Relaxed structures from a DFT study of interstitial Pt at the Lomer edge dislocation in Si (Fd-3m)

They can include metastable forms and reference structures, such as a clean host or a free molecule. Learned potentials proposed many of the starting structures, and made any amorphous part.

The defect in the dipole's cell (PtSi560, charge +2), relaxed in r2SCAN:
561
Lattice="19.118 -19.3038 -1.9265 19.1181 19.3038 1.9234 0 0 15.3992" pbc="T T T"
Si 29.349 -4.509 -0.056
Si 19.211 -17.249 -0.001
Si 21.222 -15.863 -0.003
Si 17.393 -15.846 -0.002
Si 15.891 -11.693 -0.001
Si 19.629 -11.742 -0.003
Si 23.473 -11.725 -0.005
Si 12.127 -11.569 0.004
Si 25.451 -10.357 -0.007
Si 10.199 -10.296 0.004
Si 14.05 -10.301 0.002
Si 17.779 -10.327 -0.002
Si 21.549 -10.345 -0.004
Si 8.277 -6.474 0.003
Si 12.113 -6.476 0.002
Si 15.818 -6.314 0
Si 19.521 -6.195 -0.002
Si 23.385 -6.174 0.001
Si 27.374 -5.996 -0.028
Si 31.289 -6.012 -0.022
Si 10.196 -5.235 0.002
Si 6.497 -5.019 0.003
Si 13.895 -5.02 0
Si 17.571 -4.813 -0.002
Si 21.385 -4.802 -0.003
Si 25.276 -4.753 0.008
Si 33.375 -4.744 -0.004
Si 9.003 -1.239 0.001
Si 11.381 -1.24 0.001
Si 5.425 -0.758 0.001
Si 14.957 -0.759 -0.002
Si 1.562 -0.705 0.001
Si 18.816 -0.703 0
Si 22.675 -0.659 0.007
Si 35.933 -0.668 -0.001
Si 32.007 -0.557 -0.008
Si 26.504 -0.453 0.079
Si 18.855 -18.592 1.922
Si 17.584 -14.492 1.923
Si 21.402 -14.492 1.921
Si 19.532 -13.11 1.922
Si 23.399 -13.127 1.92
Si 15.82 -13.008 1.923
Si 10.196 -9.019 1.93
Si 14.046 -9.021 1.929
Si 17.777 -8.991 1.924
Si 21.545 -8.958 1.923
Si 25.456 -8.915 1.912
Si 29.316 -8.907 1.912
Si 8.267 -7.748 1.929
Si 12.128 -7.749 1.928
Si 15.89 -7.627 1.926
Si 19.621 -7.564 1.923
Si 23.461 -7.572 1.923
Si 27.385 -7.453 1.902
Si 10.193 -3.99 1.926
Si 6.589 -3.719 1.927
Si 13.795 -3.72 1.924
Si 17.371 -3.456 1.922
Si 21.197 -3.433 1.922
Si 25.142 -3.34 1.92
Si 33.48 -3.343 1.919
Si 29.316 -3.085 1.894
Si 8.507 -2.471 1.925
Si 11.879 -2.472 1.925
Si 4.994 -2.09 1.925
Si 15.391 -2.09 1.923
Si 19.185 -2.046 1.923
Si 23.039 -2.015 1.924
Si 35.583 -2.019 1.921
Si 27.026 -1.882 1.919
Si 31.584 -1.894 1.916
Si 7.944 1.904 1.924
Si 12.438 1.904 1.923
Si 3.949 2.027 1.924
Si 16.432 2.028 1.924
Si 20.286 2.061 1.927
Si 34.532 2.092 1.922
Si 30.991 2.443 1.916
Si 27.617 2.467 1.925
Si 10.191 3.123 1.922
Si 6.049 3.353 1.923
Si 14.332 3.352 1.923
Si 18.276 3.443 1.926
Si 22.083 3.492 1.942
Si 25.7 3.72 1.934
Si 32.912 3.697 1.921
Si 29.313 3.975 1.928
Si 8.26 7.497 1.92
Si 12.13 7.495 1.92
Si 16.036 7.576 1.922
Si 19.873 7.572 1.927
Si 23.612 7.623 1.931
Si 27.382 7.74 1.93
Si 10.196 8.942 1.918
Si 14.06 8.942 1.92
Si 17.954 8.964 1.925
Si 21.725 8.986 1.929
Si 25.461 9.008 1.929
Si 23.692 12.993 1.928
Si 16.135 13.13 1.927
Si 19.994 13.107 1.927
Si 18.134 14.498 1.925
Si 21.941 14.491 1.926
Si 24.051 2.143 1.962
Si 19.208 -17.25 3.847
Si 21.221 -15.863 3.846
Si 17.391 -15.849 3.846
Si 19.627 -11.744 3.847
Si 23.474 -11.723 3.843
Si 25.453 -10.352 3.839
Si 17.776 -10.33 3.849
Si 21.547 -10.347 3.847
Si 15.818 -6.312 3.849
Si 19.521 -6.195 3.847
Si 23.388 -6.166 3.845
Si 27.351 -6.02 3.836
Si 31.275 -6.022 3.832
Si 13.896 -5.02 3.85
Si 17.573 -4.812 3.848
Si 21.387 -4.805 3.847
Si 25.279 -4.738 3.842
Si 33.344 -4.738 3.842
Si 29.31 -4.553 3.822
Si 9.003 -1.238 3.85
Si 11.382 -1.239 3.85
Si 14.963 -0.759 3.848
Si 1.553 -0.706 3.85
Si 18.831 -0.705 3.848
Si 22.705 -0.664 3.849
Si 35.915 -0.669 3.846
Si 31.971 -0.551 3.844
Si 26.646 -0.543 3.848
Si 7.549 0.555 3.849
Si 12.834 0.554 3.848
Si 3.61 0.674 3.849
Si 16.774 0.675 3.849
Si 20.648 0.714 3.849
Si 34.102 0.761 3.845
Si 10.192 4.585 3.846
Si 14.21 4.75 3.848
Si 6.174 4.751 3.847
Si 18.1 4.814 3.85
Si 33.013 5.002 3.847
Si 8.233 6.049 3.845
Si 12.152 6.048 3.845
Si 16.103 6.175 3.848
Si 14.061 10.381 3.841
Si 17.961 10.351 3.85
Si 16.048 11.735 3.849
Si 12.138 11.839 3.831
Si 18.308 15.87 3.849
Si 20.319 17.256 3.848
Si 15.888 -11.698 3.852
Si 12.123 -11.578 3.859
Si 10.199 -10.3 3.855
Si 14.046 -10.307 3.855
Si 8.275 -6.472 3.852
Si 12.112 -6.474 3.852
Si 10.195 -5.234 3.851
Si 6.493 -5.018 3.852
Si 5.42 -0.759 3.85
Si 24.513 0.773 3.853
Si 28.117 1.235 3.85
Si 30.499 1.228 3.853
Si 21.905 4.835 3.862
Si 25.608 5.019 3.858
Si 29.314 5.219 3.854
Si 19.961 6.21 3.856
Si 23.682 6.309 3.856
Si 27.398 6.464 3.854
Si 31.234 6.459 3.852
Si 21.731 10.318 3.855
Si 25.462 10.289 3.855
Si 19.888 11.741 3.852
Si 23.62 11.681 3.854
Si 22.131 15.848 3.85
Si 18.857 -18.592 5.771
Si 17.585 -14.492 5.77
Si 21.403 -14.492 5.77
Si 19.532 -13.11 5.771
Si 23.401 -13.126 5.769
Si 15.817 -13.013 5.78
Si 10.195 -9.018 5.778
Si 14.047 -9.018 5.776
Si 17.778 -8.99 5.773
Si 21.547 -8.956 5.77
Si 25.45 -8.922 5.767
Si 29.313 -8.912 5.765
Si 8.266 -7.747 5.777
Si 12.127 -7.748 5.777
Si 15.891 -7.626 5.774
Si 19.621 -7.564 5.772
Si 23.463 -7.568 5.768
Si 27.376 -7.468 5.764
Si 10.193 -3.989 5.776
Si 6.588 -3.718 5.776
Si 13.797 -3.72 5.774
Si 17.375 -3.455 5.772
Si 21.203 -3.433 5.771
Si 25.153 -3.343 5.767
Si 33.472 -3.344 5.768
Si 29.314 -3.106 5.757
Si 8.507 -2.471 5.775
Si 11.879 -2.471 5.775
Si 4.992 -2.09 5.775
Si 15.393 -2.09 5.773
Si 19.19 -2.047 5.773
Si 23.048 -2.018 5.772
Si 35.576 -2.021 5.77
Si 27.049 -1.898 5.762
Si 31.574 -1.9 5.766
Si 7.943 1.904 5.772
Si 12.44 1.903 5.772
Si 3.947 2.027 5.773
Si 16.437 2.027 5.772
Si 20.295 2.056 5.772
Si 24.091 2.102 5.774
Si 34.527 2.09 5.77
Si 27.622 2.463 5.779
Si 30.998 2.458 5.78
Si 10.191 3.123 5.771
Si 6.048 3.353 5.771
Si 14.335 3.351 5.772
Si 18.284 3.44 5.773
Si 22.109 3.466 5.775
Si 25.706 3.715 5.781
Si 32.919 3.705 5.776
Si 29.313 3.977 5.782
Si 8.259 7.498 5.768
Si 12.128 7.497 5.768
Si 16.032 7.579 5.771
Si 19.869 7.578 5.774
Si 23.619 7.616 5.783
Si 27.387 7.733 5.781
Si 10.194 8.945 5.765
Si 14.055 8.947 5.767
Si 17.951 8.966 5.774
Si 21.73 8.981 5.78
Si 25.465 9.003 5.78
Si 23.687 12.996 5.776
Si 16.118 13.14 5.771
Si 19.984 13.112 5.775
Si 18.119 14.5 5.773
Si 21.933 14.492 5.775
Si 19.213 -17.249 7.695
Si 21.224 -15.862 7.695
Si 17.397 -15.845 7.694
Si 15.891 -11.695 7.701
Si 19.629 -11.743 7.696
Si 23.473 -11.724 7.695
Si 12.125 -11.572 7.704
Si 25.452 -10.356 7.694
Si 10.198 -10.298 7.703
Si 14.049 -10.303 7.701
Si 17.778 -10.328 7.698
Si 21.549 -10.346 7.695
Si 8.275 -6.472 7.701
Si 12.112 -6.474 7.7
Si 15.819 -6.312 7.698
Si 19.522 -6.194 7.696
Si 23.388 -6.168 7.692
Si 27.354 -6.022 7.692
Si 31.278 -6.026 7.688
Si 10.195 -5.234 7.7
Si 6.494 -5.018 7.701
Si 13.896 -5.02 7.699
Si 17.573 -4.812 7.697
Si 21.388 -4.803 7.696
Si 25.279 -4.744 7.689
Si 33.346 -4.739 7.693
Si 29.313 -4.553 7.69
Si 9.003 -1.238 7.699
Si 11.382 -1.239 7.699
Si 5.42 -0.759 7.699
Si 14.963 -0.759 7.697
Si 1.554 -0.706 7.698
Si 18.831 -0.705 7.696
Si 22.704 -0.664 7.694
Si 35.918 -0.67 7.694
Si 26.64 -0.552 7.682
Si 31.976 -0.558 7.694
Si 7.549 0.555 7.698
Si 12.835 0.554 7.698
Si 3.611 0.675 7.698
Si 16.774 0.675 7.698
Si 20.647 0.715 7.698
Si 24.51 0.773 7.695
Si 34.105 0.759 7.694
Si 28.121 1.216 7.697
Si 30.502 1.217 7.703
Si 10.192 4.584 7.695
Si 14.21 4.749 7.695
Si 6.175 4.751 7.695
Si 18.101 4.811 7.695
Si 21.904 4.837 7.685
Si 25.62 5.004 7.713
Si 33.009 4.994 7.71
Si 29.311 5.2 7.72
Si 8.233 6.05 7.693
Si 12.151 6.048 7.693
Si 16.105 6.172 7.692
Si 19.962 6.21 7.692
Si 23.691 6.298 7.708
Si 31.229 6.448 7.709
Si 27.402 6.457 7.708
Si 21.728 10.321 7.701
Si 25.46 10.291 7.701
Si 14.057 10.38 7.691
Si 17.956 10.355 7.698
Si 16.04 11.74 7.695
Si 19.883 11.744 7.699
Si 23.617 11.682 7.701
Si 12.131 11.836 7.687
Si 22.128 15.849 7.699
Si 18.302 15.87 7.697
Si 20.315 17.256 7.697
Si 18.872 -18.591 9.62
Si 17.584 -14.493 9.622
Si 21.402 -14.493 9.621
Si 19.532 -13.11 9.622
Si 23.4 -13.128 9.62
Si 15.818 -13.011 9.625
Si 10.195 -9.018 9.627
Si 14.048 -9.018 9.625
Si 17.779 -8.989 9.622
Si 21.549 -8.955 9.62
Si 25.456 -8.92 9.62
Si 29.32 -8.916 9.615
Si 8.266 -7.747 9.626
Si 12.128 -7.748 9.626
Si 15.892 -7.625 9.623
Si 19.623 -7.563 9.621
Si 23.466 -7.569 9.618
Si 27.385 -7.464 9.622
Si 10.193 -3.99 9.625
Si 6.59 -3.718 9.626
Si 13.796 -3.72 9.623
Si 17.372 -3.455 9.621
Si 21.198 -3.431 9.621
Si 25.133 -3.347 9.609
Si 33.485 -3.346 9.618
Si 29.315 -3.096 9.631
Si 8.508 -2.471 9.624
Si 11.88 -2.471 9.624
Si 4.996 -2.09 9.624
Si 15.391 -2.089 9.623
Si 19.185 -2.046 9.623
Si 23.039 -2.012 9.621
Si 35.587 -2.02 9.619
Si 27.009 -1.893 9.608
Si 31.587 -1.9 9.621
Si 7.944 1.905 9.622
Si 12.438 1.904 9.621
Si 3.95 2.028 9.622
Si 16.432 2.028 9.621
Si 20.287 2.06 9.619
Si 24.041 2.149 9.582
Si 34.539 2.092 9.615
Si 27.63 2.412 9.644
Si 10.191 3.123 9.62
Si 6.05 3.353 9.621
Si 14.332 3.352 9.621
Si 18.277 3.442 9.622
Si 22.079 3.498 9.607
Si 25.717 3.694 9.638
Si 32.907 3.684 9.636
Si 29.309 3.947 9.65
Si 8.259 7.495 9.619
Si 12.13 7.494 9.618
Si 16.038 7.572 9.615
Si 19.874 7.569 9.62
Si 23.613 7.62 9.625
Si 27.383 7.737 9.627
Si 10.195 8.94 9.617
Si 14.062 8.935 9.61
Si 17.955 8.961 9.619
Si 21.727 8.983 9.624
Si 25.462 9.006 9.626
Si 23.688 12.995 9.625
Si 16.119 13.139 9.62
Si 19.985 13.111 9.623
Si 18.12 14.499 9.622
Si 21.934 14.492 9.624
Si 30.988 2.418 9.651
Si 19.212 -17.249 11.547
Si 21.222 -15.863 11.546
Si 17.393 -15.847 11.547
Si 15.891 -11.694 11.548
Si 19.629 -11.742 11.546
Si 23.473 -11.725 11.545
Si 25.452 -10.357 11.544
Si 14.049 -10.302 11.55
Si 17.779 -10.327 11.547
Si 21.55 -10.345 11.545
Si 12.114 -6.474 11.55
Si 15.82 -6.312 11.547
Si 19.524 -6.193 11.546
Si 23.395 -6.168 11.542
Si 31.324 -6.065 11.515
Si 27.382 -6.012 11.55
Si 10.197 -5.234 11.55
Si 13.897 -5.019 11.548
Si 17.573 -4.811 11.547
Si 21.39 -4.801 11.546
Si 25.289 -4.741 11.534
Si 33.381 -4.749 11.539
Si 29.399 -4.599 11.518
Si 9.004 -1.239 11.549
Si 11.382 -1.24 11.549
Si 5.427 -0.758 11.548
Si 14.958 -0.759 11.546
Si 1.568 -0.706 11.547
Si 18.819 -0.702 11.545
Si 22.685 -0.657 11.543
Si 35.946 -0.67 11.541
Si 32.045 -0.567 11.546
Si 26.425 -0.494 11.452
Si 7.553 0.555 11.547
Si 12.832 0.555 11.547
Si 3.619 0.675 11.547
Si 16.767 0.677 11.547
Si 20.633 0.718 11.546
Si 34.139 0.765 11.537
Si 24.416 0.873 11.514
Si 10.193 4.584 11.545
Si 14.21 4.749 11.546
Si 6.175 4.75 11.546
Si 18.1 4.813 11.546
Si 21.907 4.832 11.547
Si 25.606 5.015 11.549
Si 8.233 6.048 11.545
Si 12.152 6.047 11.544
Si 16.103 6.175 11.545
Si 19.963 6.207 11.548
Si 23.681 6.308 11.55
Si 17.965 10.348 11.543
Si 21.731 10.319 11.549
Si 25.461 10.29 11.55
Si 14.074 10.362 11.532
Si 16.052 11.731 11.539
Si 19.889 11.741 11.546
Si 23.619 11.681 11.549
Si 12.157 11.808 11.524
Si 22.133 15.848 11.548
Si 18.311 15.869 11.546
Si 20.321 17.256 11.546
Si 12.125 -11.571 11.551
Si 10.197 -10.297 11.552
Si 8.277 -6.473 11.551
Si 6.498 -5.019 11.551
Si 28.099 1.195 11.613
Si 30.512 1.166 11.598
Si 33.009 4.998 11.553
Si 29.31 5.218 11.556
Si 27.395 6.463 11.552
Si 31.231 6.456 11.551
Pt 28.609 -1.16 12.567
Si 29.646 -3.101 13.373
Si 18.865 -18.591 13.473
Si 17.585 -14.492 13.472
Si 21.402 -14.493 13.471
Si 19.532 -13.11 13.471
Si 23.4 -13.128 13.47
Si 15.82 -13.009 13.473
Si 10.195 -9.018 13.477
Si 14.048 -9.018 13.475
Si 17.779 -8.989 13.472
Si 21.549 -8.954 13.47
Si 25.455 -8.921 13.468
Si 29.32 -8.913 13.465
Si 8.266 -7.747 13.477
Si 12.128 -7.748 13.476
Si 15.892 -7.625 13.473
Si 19.623 -7.562 13.471
Si 23.467 -7.567 13.47
Si 27.384 -7.468 13.465
Si 10.195 -3.992 13.475
Si 6.598 -3.721 13.476
Si 13.792 -3.722 13.474
Si 17.359 -3.457 13.472
Si 21.165 -3.431 13.471
Si 25.04 -3.393 13.478
Si 33.626 -3.371 13.471
Si 8.512 -2.472 13.475
Si 11.878 -2.471 13.475
Si 5.008 -2.09 13.475
Si 15.384 -2.089 13.473
Si 19.165 -2.043 13.473
Si 22.994 -2.01 13.477
Si 35.662 -2.024 13.469
Si 31.786 -1.934 13.465
Si 26.568 -1.655 13.479
Si 7.944 1.904 13.473
Si 12.438 1.904 13.472
Si 3.95 2.027 13.473
Si 16.432 2.028 13.472
Si 20.286 2.06 13.472
Si 24.06 2.139 13.488
Si 34.533 2.09 13.47
Si 30.983 2.444 13.497
Si 27.608 2.48 13.496
Si 10.191 3.123 13.471
Si 6.05 3.353 13.472
Si 14.332 3.352 13.472
Si 18.277 3.443 13.473
Si 22.087 3.487 13.479
Si 25.692 3.731 13.484
Si 32.91 3.692 13.476
Si 29.311 3.98 13.484
Si 8.261 7.496 13.47
Si 12.131 7.494 13.469
Si 16.036 7.576 13.47
Si 19.873 7.571 13.474
Si 23.613 7.62 13.475
Si 27.381 7.738 13.477
Si 10.197 8.94 13.468
Si 14.06 8.941 13.467
Si 17.954 8.963 13.472
Si 21.726 8.984 13.475
Si 25.461 9.007 13.476
Si 23.693 12.993 13.474
Si 16.141 13.128 13.463
Si 19.996 13.107 13.471
Si 18.137 14.497 13.47
Si 21.943 14.492 13.473
Si 7.551 0.555 15.398
Si 12.832 0.555 15.398
Si 3.616 0.675 15.399
Si 16.765 0.677 15.399
Si 20.629 0.719 15.401
Si 24.431 0.835 15.445
Si 34.118 0.762 15.398
Si 28.092 1.222 15.4
Si 30.483 1.186 15.401
Si 10.193 4.584 15.396
Si 14.21 4.749 15.397
Si 6.175 4.75 15.396
Si 18.1 4.813 15.398
Si 21.906 4.834 15.406
Si 25.603 5.024 15.411
Si 33.012 5.001 15.398
Si 29.313 5.226 15.407
Si 8.233 6.049 15.395
Si 12.152 6.048 15.395
Si 16.103 6.175 15.397
Si 19.962 6.208 15.402
Si 23.678 6.313 15.405
Si 27.395 6.468 15.404
Si 31.235 6.461 15.402
Si 21.73 10.32 15.401
Si 25.46 10.29 15.401
Si 14.067 10.374 15.394
Si 17.962 10.351 15.397
Si 16.049 11.737 15.395
Si 19.888 11.743 15.399
Si 23.619 11.682 15.401
Si 12.146 11.828 15.388
Si 22.154 15.845 15.399
Si 18.363 15.861 15.397
Si 20.351 17.256 15.397
